DFT results

Task: estimate the transition-state theory on RPBE with PBEsol's prefactor result for a single Rh adatom at an A step (with a square microfacet) of Hf(0001) (remark: the same calculation in r2SCAN+rVV10 missed its lab check on barriers; the slab's magnetism may be an artefact).
Answer: rate per path of hopping along the step's foot (25 °C) 2.8 s⁻¹, rate per path of hopping along the step's foot (100 °C) 740 s⁻¹, rate per path of hopping along the step's foot (250 °C) 430000 s⁻¹ and rate per path of hopping along the step's foot (400 °C) 1.5e+07 s⁻¹

Task: estimate the transition-state theory on r2SCAN+rVV10 with RPBE's prefactor result for a single Nb atom adsorbed at a close-packed step of Ni(100) (remark: this method missed its lab check on barriers; the adatom is metastable, as it's lower once it enters or rearranges the surface).
Answer: rate per path of hopping along the step's foot (25 °C) 83000 s⁻¹, rate per path of hopping along the step's foot (100 °C) 2.8e+06 s⁻¹, rate per path of hopping along the step's foot (250 °C) 1.5e+08 s⁻¹ and rate per path of hopping along the step's foot (400 °C) 1.4e+09 s⁻¹

Task: estimate the transition-state theory on r2SCAN+rVV10 with PBEsol's prefactor result for a single magnesium adatom at an A-type step, with its square microfacet, on Rh(111) (remark: this method missed its lab check on barriers; the slab's magnetism may be an artefact).
Answer: rate per path of hopping along the step's foot (25 °C) 3.4e+07 s⁻¹, rate per path of hopping along the step's foot (100 °C) 3.6e+08 s⁻¹, rate per path of hopping along the step's foot (250 °C) 5.5e+09 s⁻¹ and rate per path of hopping along the step's foot (400 °C) 2.5e+10 s⁻¹

Task: estimate the transition-state theory on RPBE with r2SCAN+rVV10's prefactor result for Zn/Zn(0001), single adatom at an A-type step (remark: the same calculation in r2SCAN+rVV10 missed its lab check on barriers; only a scale, as the barrier is under 3 kT).
Answer: rate per path of hopping along the step's foot (400 °C) 2.6e+11 s⁻¹

Q: What does transition-state theory on r2SCAN+rVV10 give for a single Fe adatom at a B step (with a triangular microfacet) of Au(111) (remark: this method missed its lab check on barriers)?
A: The rate per path of hopping along the step's foot (25 °C) is 310000 s⁻¹, the rate per path of hopping along the step's foot (100 °C) is 7.9e+06 s⁻¹, the rate per path of hopping along the step's foot (250 °C) is 3.2e+08 s⁻¹ and the rate per path of hopping along the step's foot (400 °C) is 2.5e+09 s⁻¹.

Task: estimate the transition-state theory on RPBE with r2SCAN+rVV10's prefactor result for a single tungsten adatom at an A-type step, with its square microfacet, on Re(0001) (remark: the same calculation in r2SCAN+rVV10 missed its lab check on barriers).
Answer: rate per path of hopping along the step's foot (25 °C) 0.017 s⁻¹, rate per path of hopping along the step's foot (100 °C) 13 s⁻¹, rate per path of hopping along the step's foot (250 °C) 23000 s⁻¹ and rate per path of hopping along the step's foot (400 °C) 1.4e+06 s⁻¹

Q: What does transition-state theory on r2SCAN+rVV10 give for a single Zr atom adsorbed at a close-packed step of Ag(100) (remark: this method missed its lab check on barriers; the adatom is metastable, as it's lower once it enters or rearranges the surface; functionals disagree on its spin)?
A: The rate per path of hopping along the step's foot (25 °C) is 1e+07 s⁻¹, the rate per path of hopping along the step's foot (100 °C) is 1.2e+08 s⁻¹, the rate per path of hopping along the step's foot (250 °C) is 2.1e+09 s⁻¹ and the rate per path of hopping along the step's foot (400 °C) is 9.9e+09 s⁻¹.

Q: What does transition-state theory on PBEsol give for an isolated Hf adatom at the B-type step (triangular microfacet) on Ru(0001) (remark: the same calculation in r2SCAN+rVV10 missed its lab check on barriers; the search for paths was incomplete; a saddle lies slightly off the traced path)?
A: The rate per path of hopping along the step's foot (25 °C) is 420000 s⁻¹, the rate per path of hopping along the step's foot (100 °C) is 8.7e+06 s⁻¹, the rate per path of hopping along the step's foot (250 °C) is 2.7e+08 s⁻¹ and the rate per path of hopping along the step's foot (400 °C) is 1.9e+09 s⁻¹.

Q: What does transition-state theory on PBEsol with r2SCAN+rVV10's prefactor give for an isolated Zn adatom at the B-type step (triangular microfacet) on Ir(111) (remark: the same calculation in r2SCAN+rVV10 missed its lab check on barriers)?
A: The rate per path of hopping along the step's foot (25 °C) is 9.1e+06 s⁻¹, the rate per path of hopping along the step's foot (100 °C) is 1.1e+08 s⁻¹, the rate per path of hopping along the step's foot (250 °C) is 1.8e+09 s⁻¹ and the rate per path of hopping along the step's foot (400 °C) is 8.4e+09 s⁻¹.

Task: estimate the transition-state theory on PBEsol result for a single manganese adatom at an A-type step, with its square microfacet, on Pd(111) (remark: the same calculation in r2SCAN+rVV10 missed its lab check on barriers).
Answer: rate per path of hopping along the step's foot (25 °C) 61000 s⁻¹, rate per path of hopping along the step's foot (100 °C) 2.3e+06 s⁻¹, rate per path of hopping along the step's foot (250 °C) 1.4e+08 s⁻¹ and rate per path of hopping along the step's foot (400 °C) 1.4e+09 s⁻¹